* CH2CH2CH2CHCH ring adsorbed on Ru(0001): RPBE//rev-vdW-DF2 (remark: the same calculation in rev-vdW-DF2 missed its lab check) ΔE_ads (negative for stable adsorption) -0.18 eV, formation energy relative to CH4(g) and H2(g) 5.19 eV
* amorphous Ga-Zn-O with Ga:Zn = 2:1, Zn atom (neighbours O at 1.89, 1.92, 2.13 and 2.14 Å; H at 1.93 Å; nearest metal Ga at 2.88 Å; 1.93 Å from the defect) at interstitial H (charge 0; as H on metal; nearest metals Zn at 1.8 Å, Zn at 1.9 Å, Zn at 2.8 Å, Zn at 3.1 Å and Ga at 3.3 Å): HSE06 on r2SCAN geometries (remark: a learned potential made the glass; this form is never the stable one in HSE06) s-like net spin within the atom's PAW radius -0.009 electrons, l = 1 projected spin population in the atom's PAW augmentation sphere 0.000 electrons, l = 2 spin population in the atom's PAW augmentation sphere 0.029 electrons
* interstitial H in amorphous In-Ga oxide (In:Ga = 2:1), 180-atom sample no. 8, Fermi level at the conduction band minimum, against ½H2: HSE06 (relaxed in HSE06) (remark: a learned potential made the glass; not checked against measurements) formation energy at the most stable site in charge state +1 -1.29 eV, formation energy at the most stable site in charge state -1 (hydride only at charge -1) 1.18 eV
* monoclinic HfO2, Ir incorporated on the Hf sublattice, energetically preferred configuration in each charge state: HSE06 hybrid DFT (remark: the spin is unsure; not checked against measurements) change in defect formation energy at -1.5% volumetric strain under hydrostatic deformation, charge state +1, Fermi level at the VBM -109 meV, change in defect formation energy at +1.5% volumetric strain under hydrostatic deformation, charge state +1, Fermi level at the VBM 99 meV, change in defect formation energy at -2% biaxial strain in the (001) plane for charge state +1, with the Fermi level at the VBM -264 meV, change in defect formation energy at +2% biaxial strain in the (001) plane for charge state +1, with the Fermi level at the VBM 147 meV, formation energy relative to the unstrained crystal at -1% strain under [100] uniaxial stress, charge +1, Fermi energy at the valence band edge -44 meV, formation energy relative to the unstrained crystal at +1% strain under [100] uniaxial stress, charge +1, Fermi energy at the valence band edge 43 meV
* single CO2 molecule on pristine free-standing 2D SiO2 (hexagonal bilayer), at the physisorption minimum: r2SCAN+rVV10 shortest distance from the molecule's O to the sheet's O 3.19 Å, longest C-O bond length in the molecule 1.169 Å, largest shift in position of a sheet atom 0.03 Å, total magnetic moment μ_tot (spin contribution) 0.00 μB
* wz-AlN with Sc on 50% of all cation sites, added plane by plane to adjacent (0001) layers, variable-cell relaxation to zero stress, Al24Sc24N48 supercell: DFT-LDA ε11^S (static, ⊥ c) 10.80, static relative permittivity εr along c at constant strain 12.63
* Si(111) bearing one H per top Si atom, following adsorption of 1.7 HF per nm², 1.15 nm² slab cell: r2SCAN+rVV10 (remark: a rebuilt layer, which a real surface needn't reach; from a provisional projection) average H–Si ICOHP of added H bonded to 1 Si -6.25 eV, mean BO(H–Si) by ICOBI, added H bonded to 1 Si 0.91
* OH-covered amorphous InGaZnO4 (6.9 nm⁻²), etch step *Zn + *OH + HCl(g) → *Zn-Cl + H2O(g) (HCl turning OH into H2O, with its Cl going to Zn), 1.16 nm² slab cell: RPBE//r2SCAN+rVV10 (remark: not checked against measurements; one patch of a glass that a learned potential made; the surface is metastable, as it has a lower form) lowest reaction energy found among the sites, separated reactants to separated products -0.71 eV
* sapphire (Al2O3), C incorporated on the Al sublattice, charge +1, atom: O with 1 C at 1.30 Å and 1 Al at 2.01 Å, 1.3 Å from the defect: r2SCAN ΔSCF (remark: such values missed their lab check) O 1s core-level shift relative to the perfect crystal 2.84 eV, O 1s BE shift due to initial-state effects, relative to the perfect lattice 2.93 eV, ΔEB(O 1s) due to final-state effects (vs. the pristine host) -0.09 eV
* hexagonal ZnO (P63mc) with Lu substituting for 6.25% of the Zn atoms (2.6×10²¹ cm⁻³), without spin-orbit coupling, periodic arrangement of neutral dopant atoms, undoped bulk r2SCAN cell dimensions: r2SCAN meta-GGA (remark: not checked against measurements) dopant scattering strength for electrons 1.05 eV from the band edge at scattering vector 0.60 Å⁻¹, as rms matrix element times cell volume 20 eV Å³
* ordered Hf0.5Zr0.5O2 (Pc), Co incorporated on the Hf sublattice, total magnetization (μB): 4 for q = -1, 3 for q = -2: DD-r2SCAN mass-weighted displacement ΔQ between charge states -1 and -2 2.22 amu^½ Å, maximum ionic displacement between the -1 and -2 charge states 0.18 Å
* Sc:ZrO2 in the antipolar Pbca phase, 6.25 cation% Sc, with compensating V_O on 1.56% of O sites, fully relaxed, single Zr30Sc2O63 SQS: DFT-LDA (remark: not checked against measurements) shortest pseudocubic lattice parameter 4.986 Å, intermediate-length cell edge in the pseudocubic setting 5.041 Å, longest edge of the pseudocubic cell 5.200 Å